Relaxed structures from a DFT study of In on Hf's site next to interstitial Li in HfO2 (P21/c)

They can include metastable forms, forms that only their symmetry keeps from distorting, and reference structures, such as a clean host or a free molecule. Many lattices were held, and may come from another functional. Learned potentials proposed many of the starting structures, and made any amorphous part.

A supercell with the defect (47 Hf, 1 In, 1 Li and 96 O atoms, charge -1, net moment 1 μB), relaxed in HSE06:
145
Lattice="-4.2489 10.3633 -5.2169 4.2489 10.3633 5.2169 11.0918 -5.1816 -5.2374" pbc="T T T"
Hf 7.742 5.402 -8.938
O 6.17 6.515 -7.966
O 6.657 3.841 -7.737
O 6.647 9.023 -7.734
O 8.487 0.86 -7.031
O 3.365 6.032 -7.025
O 8.477 6.047 -7.046
O 8.482 11.229 -7.046
Hf 5.092 4.969 -6.765
Hf 5.089 10.141 -6.764
Hf 7.31 2.37 -6.318
Hf 2.196 7.548 -6.301
Hf 7.31 7.556 -6.319
O 9.027 -1.798 -6.094
O 3.955 3.438 -6.054
O 9.029 3.456 -6.042
O -1.203 8.647 -6.019
O 3.922 8.63 -6.044
O 9.028 8.641 -6.041
O 10.853 -3.93 -5.35
O 10.843 6.428 -5.356
O 5.749 11.6 -5.353
O 10.86 11.62 -5.355
O 5.749 1.251 -5.347
O 10.862 1.254 -5.343
O 0.614 6.449 -5.315
O 5.746 6.436 -5.349
O 0.63 11.622 -5.332
O 6.237 3.928 -5.117
O 1.108 9.111 -5.103
O 6.226 9.098 -5.123
O 8.047 1.723 -4.426
O 2.937 6.909 -4.42
O 8.052 6.902 -4.434
O -2.178 12.092 -4.416
O 2.928 12.09 -4.411
O 8.065 12.073 -4.441
Hf 9.749 -2.388 -4.172
Hf 4.661 7.979 -4.15
Hf 4.651 13.173 -4.153
Hf 9.776 13.169 -4.159
Hf 4.665 2.812 -4.148
Hf 9.767 2.807 -4.15
Hf -0.455 7.986 -4.135
Hf 9.779 7.981 -4.149
Hf -0.456 13.173 -4.142
Hf 6.869 0.216 -3.702
Hf 11.987 0.216 -3.71
Hf 1.759 5.391 -3.693
Hf 6.897 5.395 -3.692
Hf 11.979 5.385 -3.723
Hf 1.763 10.577 -3.692
Hf 6.884 10.573 -3.716
Hf 12.01 10.564 -3.702
Hf 6.852 15.731 -3.708
O 3.503 14.724 -3.464
O 8.593 -0.866 -3.449
O 3.5 4.323 -3.43
O 8.606 4.307 -3.423
O -1.631 9.498 -3.417
O 3.488 9.496 -3.435
O 8.601 9.482 -3.428
O 8.596 14.671 -3.436
O 5.327 11.69 -2.757
O 5.312 1.341 -2.73
O 10.42 1.331 -2.739
O 0.192 6.526 -2.712
O 5.316 6.515 -2.736
O 10.382 6.494 -2.739
O 0.199 11.701 -2.724
O 10.437 11.686 -2.743
O 5.31 16.892 -2.684
O 5.782 -1.327 -2.488
O 5.799 3.847 -2.505
O 10.931 3.835 -2.527
O 0.676 9.031 -2.5
O 5.796 9.022 -2.513
O 10.909 8.984 -2.507
O 0.667 14.215 -2.506
O 5.79 14.2 -2.536
O 0.747 3.914 -2.445
O 12.785 6.109 -1.887
O 2.507 0.888 -1.806
O 7.614 0.855 -1.814
O 2.525 6.069 -1.817
O 7.619 6.054 -1.809
O 2.503 11.216 -1.794
O 7.642 11.227 -1.838
O 2.501 16.424 -1.814
Hf 4.234 15.349 -1.553
Hf 4.217 -0.205 -1.523
Hf -0.876 4.958 -1.516
Hf 4.23 4.969 -1.54
Hf 9.381 4.975 -1.521
Hf -0.892 10.146 -1.529
Hf 4.234 10.133 -1.546
Hf 9.35 10.133 -1.546
Hf -0.891 15.33 -1.527
Hf 1.329 2.395 -1.096
Hf 6.456 2.38 -1.092
Hf 11.558 2.375 -1.102
Hf 1.334 7.552 -1.087
Hf 6.452 7.554 -1.087
Hf 1.337 12.747 -1.089
Hf 6.48 12.738 -1.125
Hf 1.329 17.92 -1.087
Hf 11.392 7.449 -0.977
O 3.043 13.84 -0.929
O 8.18 3.432 -0.827
O 3.06 3.466 -0.805
O 13.277 3.471 -0.828
O 3.053 8.636 -0.817
O 8.158 8.651 -0.805
O 4.953 11.572 -0.178
O 4.869 6.43 -0.125
O 9.779 6.434 -0.007
O 5.463 14.341 0.028
O 0.221 3.924 0.124
O 5.367 3.925 0.104
O 10.478 3.877 0.099
O 0.242 9.101 0.101
O 5.351 9.103 0.105
O 10.445 9.111 0.12
O 0.243 14.293 0.107
O 0.249 19.469 0.11
O 2.073 6.901 0.799
O 12.256 6.905 0.827
O 7.123 6.962 0.829
O 2.001 12.13 0.832
O 7.197 12.098 0.787
O 2.074 17.258 0.804
In 3.916 13.153 0.919
Hf 3.798 7.989 1.072
Hf 8.88 8 1.11
Hf 6.012 5.405 1.516
Hf 6.012 10.596 1.518
O 2.612 4.312 1.802
O 2.623 9.5 1.782
O 7.714 9.522 1.818
O 2.614 14.641 1.848
O 4.438 6.521 2.493
O 4.461 11.72 2.502
Li 2.192 12.94 2.604
O 4.925 9.033 2.715
Hf 3.363 10.154 3.672
